{"formula": "MgAl2O4 spinel", "case": "erbium-on-magnesium substitution, 1 in 8", "xc": "PBEsol+U", "remark": "doubtful", "total magnetization of the cell [μ_B]": 2.51, "maximum local spin moment [μ_B]": 2.525}
{"formula": "ZnGeO3", "sg": "Pnma, #62", "case": "boron-on-germanium substitution, 1 in 8", "xc": "HLE17", "total magnetization of the cell [μ_B]": 0.997, "maximum local spin moment [μ_B]": 0.481}